DFT results

trigonal Te2Se (No. 164) by r2SCAN+rVV10 → average Te Bader charge 0.23 e, average Se Bader charge -0.45 e
monoclinic VAs2 (vanadium diarsenide) (No. 12) by DFT (r2SCAN) → average V Bader charge 1.13 e, average As Bader charge -0.57 e